Simulation summary

wet-etch step in which aqueous OH⁻ breaks the Si-O bond of the SiO2 cluster model Si(OH)3-OSi(OH)3, 3 further explicit waters, etchant at 1 mol/L, associative path by ωB97M-V/SMD//B3LYP-D4 (remark: this method missed its lab check) -> Gibbs energy of the reactant complex relative to the separated reactants (25 °C) -27.9 kJ/mol, Gibbs energy of the first transition state relative to the separated reactants (Si-O forms and H transfer, 25 °C) 15.6 kJ/mol, Gibbs energy of the intermediate relative to the separated reactants (adduct, 25 °C) -3.6 kJ/mol, Gibbs energy of the second transition state relative to the separated reactants (Si-O breaks, 25 °C) 14.5 kJ/mol, Gibbs energy of the product complex relative to the separated reactants (25 °C) -17.5 kJ/mol
MgZn2-type KAg2, r2SCAN structure by HSE06 + Boltzmann transport with a constant mean free path (remark: not checked against measurements) -> transverse orbital magnetoresistance Δρ/ρ (averaged over three axes, with field times mean free path at 100 T nm) 1.1 %, transverse orbital magnetoresistance Δρ/ρ (averaged over three axes, with field times mean free path at 1000 T nm) 34 %, longitudinal orbital magnetoresistance Δρ/ρ (averaged over three axes, with field times mean free path at 100 T nm) 0.32 %, longitudinal orbital magnetoresistance Δρ/ρ (averaged over three axes, with field times mean free path at 1000 T nm) 8.6 %
hydrogen interstitial in low-density a-InGaZnO4 with a density of 5.53 g cm⁻³, mean over sites, Fermi level at the conduction band minimum, against ½H2 by HISS (remark: a learned potential made the glass; not checked against measurements) -> formation energy (charge +1) -0.25 eV, formation energy (charge -1, counting only the hydride at -1) 0.48 eV
WCl5 on an initially clean TiO2(101) surface, anatase polymorph, coverage 0.86 per nm², intact by HSE06-D3//r2SCAN+rVV10 (remark: not checked against measurements) -> adsorption energy (negative if bound) -2.53 eV
OH-terminated amorphous Al2O3 (7.2 OH nm⁻²), reaction O-H* + RuCpEt(CO)2 → O-RuEt(CO)2* + CpH (RuCpEt(CO)2 = dicarbonyl(cyclopentadienyl)(ethyl)ruthenium), 1.11 nm² cell by ωB97M-V//r2SCAN+rVV10 (remark: r2SCAN+rVV10 missed its lab check on barriers; a higher saddle may lie on the way; one patch of a glass that a learned potential made; the slab has a lower form) -> transition-state energy (relative to the separated reactants) 0.65 eV
bare W(110) surface, tetrakis(tert-butoxo)hafnium adsorbed on a full inhibitor layer of butylphosphonic acid (bound by BuPO3H2 → PC4H10O3* + ½ H2; 5.4 per nm²), 1.48 nm² cell by optB88-vdW//r2SCAN+rVV10 (remark: not checked against measurements) -> molecular adsorption energy (negative if bound) -1.21 eV
Mg(NCO) + Cl⁺ dissociation channel of isolated MgCl(NCO)⁺ by ωB97M-V//ωB97X-D3(BJ) (remark: not checked against measurements) -> dissociation energy at 0 K 7.29 eV
gas-phase dissociative electron attachment e⁻ + AlMe(NH2)2 → Al(NH2)2⁻ + CH3 by B2GP-PLYP-D3(BJ)//ωB97X-D3(BJ) (remark: not checked against measurements) -> thermochemical threshold energy at 0 K 2.60 eV
hydroxylated (001) surface of monoclinic HfO2 with 7.6 bridging OH groups per nm², band of the O-H stretch of hydrogen-bonded OH bonded to two Hf (2 modes per cell) at the reacting site before the step O-H* + SiMe3(NMe2) → O-SiMe3* + HNMe2, 1.1 nm² cell by r2SCAN+rVV10 (remark: such values missed their lab check in r2SCAN+rVV10) -> harmonic wavenumber (intensity-weighted mean) 3442 cm-1, harmonic wavenumber with D in place of H 2506 cm-1
Nb(110) at a terrace loading of 0.8 Cl/nm², etch step *NbCl3 + *Cl → NbCl4(g) (the Nb is an adatom, and takes Cl from the terrace), 1.23 nm² cell by r2SCAN+rVV10 (remark: not checked against measurements; the open-shell product is less sure) -> reaction energy (to the separated products) 6.36 eV, desorption energy of the gaseous product 5.98 eV, desorption energy of the gaseous product (from its lowest adsorbed form found) 6.17 eV
t-phase ZrO2 (P42/nmc) with 6.25% Lu (cation-site basis) and 1.56% compensating O vacancies (O-site basis), stress-free, one quasi-random Zr30Lu2O63 cell by GGA-PBEsol (remark: not checked against measurements) -> shortest edge of the pseudocubic cell 5.079 Å, middle edge of the pseudocubic cell 5.083 Å, longest edge of the pseudocubic cell 5.156 Å
gas-phase reaction Sn(SiH3)4 → Sn(SiH3)3 + SiH3 by ωB97M-V//PBE0-D3(BJ) -> bond dissociation enthalpy at 298 K 267.9 kJ/mol, Gibbs energy of reaction at 298 K and 1 bar 216 kJ/mol, Gibbs energy of reaction at 500 K and 1 bar 179 kJ/mol, Gibbs energy of reaction at 700 K and 1 bar 142 kJ/mol